DFT results

Crystal  Space group  System  Method  Remark  Result  experimental value
calcite-type InBO3  R-3c  N substituting for O, 16.7% N  DFT (PBEsol)  -  net spin moment of the cell 1 μB; largest spin moment on one atom 0.549 μB  -
Fe₄AlGeO₈  #216  -  DFT (PBE)  doubtful: it includes the strain energy of another functional's geometry  energy of formation -1.53 eV per atom  -
HfZrSi2  -  (001) film, about 12 Å thick (on the ordered crystal's own axes), with Sc for the outermost Zr  DFT (PBE)  -  density of states within about 0.2 eV of the Fermi level 0.596 states/eV per atom  -
ordered Hf₀.₅Zr₀.₅O₂ (010)  #65  10.4 Å thick film  DFT (PBE)  -  mean distance to the nearest neighbour 2.037 Å; distance between the film's outermost nuclei 9.528 Å; shortest distance between two atoms 1.987 Å  -
ordered Sn₀.₂Si₀.₈C  #156  Ga_Si (site 1 of 4), 1 in every 16 substituted  PET-MAD-S 1.6 (machine-learned potential)  -  substitution energy 1.59 eV  -
Lu₂Si₃N₄O₃ (100)  #113  3.8 Å thick film  r2SCAN meta-GGA  -  surface energy 1.95 J/m²  -
zinc monoselenide  #129  -  HSE06@PBE  -  calculated band gap 2.48 eV  ZnSe (F-43m): band gap = 2.7 eV (bulk)
CsCl-type ruthenium monoaluminide (110)  -  10.5 Å thick film  DFT (PBE)  -  density of states within about 0.2 eV of the Fermi level 0.908 states/eV per atom  -
SrHfTaNbO8  Cm  -  DFT (PBEsol)  doubtful: the cell and its end members may not have kept one structure  energy of mixing from SrHfTa2O8 and SrHfNb2O8 in the Cm structure -0.425 meV/atom  -
AlTaTe4  P2/m  sheet, 2 layers  LDA (VWN)  doubtful: the k-mesh, or the interpolation on it, may be too coarse  density of states within about 0.2 eV of the Fermi level 0.278 states/eV per atom  -
ordered Cd₀.₂₅Zn₀.₇₅S (112̄0)  #156  9.8 Å thick film  PBE+D3(BJ)  -  electron affinity 3.55 eV  -
AuCuSn₂  #187  Cu_Au[0], calculated in a cell of 32 atoms  DFT (PBEsol)  doubtful  density of states within about 0.4 eV of the Fermi level 0.314 states/eV per atom  -